| formula | case | theory | remark | Fermi-level-independent charge state within the band gap of Si [e] |
|---|---|---|---|---|
| Si on Hf's site near the interface of HfO2 on Si(001) | interface no. 2, lower (001) face of Si/amorphous HfO2, 2.9 Å from the interface into the HfO2, site coordinated by 6 O | HISS | one site in one model; shallow levels aren't counted; includes a wider rearrangement of the stack | 0.00 |